Computed values

La12Ni6Al [Im-3]; DFT (r2SCAN); E_surf for the lowest-energy termination of the most easily formed face 0.70 J/m2; work function ϕ of the energetically favoured termination of the easiest-to-form crystal face 2.81 eV
RhCuAl2 [Cmme]; DFT (r2SCAN); net spin moment 0.00 μ_B/atom